Q: What does r2SCAN + transition-state theory with r2SCAN vibrations give for V_Si on the Si-terminated (101) surface of ThSi2-type LaSi2 (ideal cut) (remark: this method missed its lab check on pure metals' adatoms; its lowest form is 2 × Si vacancy plus Si adatom; a lower path may exist; a lower form of the defect may exist; may not be converged with the cell's size; uses lower magnetic states in which it wasn't relaxed; another, rearranged cut of this plane is lower; this ideal face wouldn't be stable in equilibrium)?
A: The log10 of the defect's own diffusion coefficient in cm²/s at 300 °C (across [010]) is -20.8.

Task: estimate the r2SCAN + transition-state theory with r2SCAN vibrations result for W on Si's site paired with one Si vacancy in WSi2 in I4/mmm (remark: this method missed its lab check on diffusion in compounds; uses lower magnetic states in which it wasn't relaxed).
Answer: log10 of the defect's own diffusion coefficient in cm²/s at 300 °C (in the basal plane) -13.5

Task: estimate the r2SCAN + transition-state theory with r2SCAN vibrations result for the Si adatom on Ni/Si-terminated δ-Ni2Si(001) (ideal cut, lowest-energy termination) (remark: this method missed its lab check on pure metals' adatoms; its lowest form is Ni vacancy plus Si adatom plus Ni adatom; this ideal face wouldn't be stable in equilibrium).
Answer: log10 of the defect's own diffusion coefficient in cm²/s at 300 °C (across [010]) -8.8, log10 of the surface mass-transport diffusivity δD in cm³/s at 100 °C (across [010], stoichiometric crystal) -31.3, log10 of the surface mass-transport diffusivity δD in cm³/s at 300 °C (across [010], stoichiometric crystal) -23.7 and log10 of the surface mass-transport diffusivity δD in cm³/s at 400 °C (across [010], stoichiometric crystal) -21.5

Q: What does r2SCAN + transition-state theory with r2SCAN vibrations give for a native silicon interstitial in MoSi2 in #139 (remark: this method missed its lab check on diffusion in compounds; a lower path may exist)?
A: The log10 of the defect's own diffusion coefficient in cm²/s at 300 °C (along c) is -24.2.